DFT results

La3Sc [Imm2], (100) surface, 5.4 Å film | r2SCAN+D3(BJ)-ATM (remark: doubtful: it includes the strain energy of another functional's geometry) | γ_surf: 0.95 J m-2
Ga₂AlPAs₂ [Cm], (0 1 0) surface plane, thickness t = 5.9 Å | PBEsol+D3(BJ) (remark: doubtful: it includes the strain energy of another functional's geometry) | γ_surf: 1.10 J m-2
Pd₂InSb [P4/mmm], Pd_In⁰ defect, relative to the pure elements, supercell of 32 atoms | PBEsol | E_f: 0.13 eV
Ge₃SSeTe [P3m1] | rev-vdW-DF2 | atomic volume: 23.6 Å³ per atom
W₂MoS₄Se₂ [Cm] | PBE+D3(BJ) | atomic volume: 18.1 Å³ per atom
zinc-blende gallium arsenide [F4̄3m], (1 1 0) surface plane, thickness t = 12.2 Å | PBE | ionization potential (IP): 4.92 eV; vs lab value: ionisation energy 5.47 eV ((110) face, 300 K, photoelectric threshold)
Ga₅P₂As₂Sb [Cm] | PBEsol | theoretical ε(lowest unoccupied) − ε(highest occupied): 0.000 eV
niobium monocarbide, (0001)-oriented film, ≈9 Å thick, Nb → Ta substitution at the outermost Nb sites | PBEsol | work function φ: 3.75 eV
Sn₃SSe₅ [Cm], isolated sheet, 4L | PBEsol+D3 (remark: doubtful) | ionization potential (IP): 5.75 eV
Al₄P₂AsSb [Cm], (0 1 0) surface plane, thickness t = 6.1 Å | HSE06 (remark: doubtful: the step to a band edge, which was taken from another method's bands, may not hold here) | theoretical E_g: 0.84 eV
ordered Al₀.₄Ga₀.₆P [I4̄m2], (1 0 0) surface plane, thickness t = 7.8 Å | LDA | ionization potential (IP): 5.65 eV
Cd₃HgSTe₃ [R3m] | LDA | lattice parameter a: 8.887 angstrom | length of lattice vector c: 10.81 angstrom | density ρ: 6.421 g cm⁻³ | mean NN distance: 2.634 angstrom | average nearest-neighbor distance around S (CN = 4): 2.560 angstrom
BaSrCu₄B₄O₁₂ [I422] | PBE (remark: not the ground state; doubtful) | highest spin moment of any atom: 0.583 Bohr magnetons | mixing enthalpy with respect to I4/mcm SrCu₂B₂O₆ and I4/mcm BaCu₂B₂O₆: 1.529 meV/atom
double perovskite Ba₂ZnMoO₆, (1 1 0) surface plane, thickness t = 5.8 Å | PBE | mean NN distance: 2.065 angstrom | distance between the top and bottom atomic planes of the slab: 5.307 angstrom | shortest nearest-neighbor distance: 1.771 angstrom
BiAsSe₂Te [R3m], isolated sheet, 3L | PBE+D3(BJ) | mean NN distance: 2.805 angstrom | geometric thickness (center to center of the outermost atoms): 25.96 angstrom | mean interlayer distance: 9.467 angstrom
Pb₂TiSnO₆ [Fm3̄m] | PBE | heat of formation: -1.80 eV/atom
BaCu₂PAs [I4mm], Sn_As defect, sublattice concentration 1/5 | optB88-vdW | electronic density of states near the Fermi level (within about 0.4 eV): 0.415 states/eV per atom
Ag₅CuSn₂ [Pm] | r2SCAN | electronic density of states near the Fermi level (within about 0.4 eV): 0.256 states/eV per atom
Fe₂Co₄Ni, (100)-oriented film, around 10 Å in thickness, indices relative to the ordered structure's axes, outermost Co exchanged for Mn | r2SCAN | electronic density of states near the Fermi level (within about 0.2 eV): 0.740 states/eV per atom | spin polarisation near the Fermi level: -63.38 % | highest spin moment of any atom: 3.768 Bohr magnetons
ScIn₃Ga₄N₈ [P1] | PBE (remark: doubtful: it includes the strain energy of another functional's geometry) | mixing enthalpy with respect to Cm InGaN₂ and Cm ScGaN₂: 1.431 meV/atom
sodium [P6₃/mmc], (0001) surface plane, thickness t = 12.4 Å | PBEsol | distance between the top and bottom atomic planes of the slab: 9.191 angstrom
ordered Ga₀.₄Al₀.₆ [Immm], Hᵢ⁰ defect, supercell of 35 atoms, under aluminum-rich conditions | PBEsol | E_f: 0.50 eV
Cd₂HgSe₃ [P3m1] | HSE06 | theoretical largest E_g near the Fermi energy: 0.838 eV | theoretical ε(lowest unoccupied) − ε(highest occupied): 0.838 eV
Na2NbSbO6 [R3] | MACE-MPA-0 (machine-learned potential) | bulk modulus B_0: 69 GPa
WMoSSe₃ [Pmn2₁], isolated sheet, 2L | HSE06@PBE (remark: doubtful) | ionization potential (IP): 4.92 eV
ordered Sn₀.₁Ge₀.₉ [Cm] | GFN1-xTB (tight binding) | electronic density of states near the Fermi level (within about 0.4 eV): 0.078 states/eV per atom
GeBi₂S₂Te₂ [R3m] | rVV10 | hole effective mass (harmonic mean over directions): 0.611 m0 | Voigt–Reuss–Hill shear modulus: 17.92 GPa | Hill Young's modulus E_H: 45.69 GPa | C11: 68.20 GPa | C12: 29.20 GPa
Ga₃Se₂S [Cm], isolated sheet, 1L nanosheet | PBE+D3(BJ) | heat of formation: -0.56 eV/atom
α-tungsten disilicide, Cᵢ⁰ defect, supercell of 27 atoms, under tungsten-rich conditions | r2SCAN | E_f: 4.88 eV
Pd₃PtS₄ [Fmmm] | MACE-MPA-0 (machine-learned potential) | Voigt–Reuss–Hill shear modulus: 24.33 GPa | Hill Young's modulus E_H: 67.66 GPa | frequency of the highest optical mode at Γ in the computed cell: 382.5 cm-1 | mixing enthalpy with respect to P42/mmc PtS and P42/mmc PdS: -12.13 meV/atom | Poisson's ratio from the Hill-averaged bulk and shear moduli: 0.390 | polycrystalline P-wave velocity: 4.423 km/s
WSeTe [P3̄m1], isolated sheet, 2L | r2SCAN+D3(BJ) | mean NN distance: 2.602 angstrom | geometric thickness (center to center of the outermost atoms): 10.29 angstrom | mean interlayer distance: 6.819 angstrom
TiS2, I substituting for S in a sheet, 1 in 24 | PET-MAD-S 1.6 (machine-learned potential) | ΔE_sub: 0.00 eV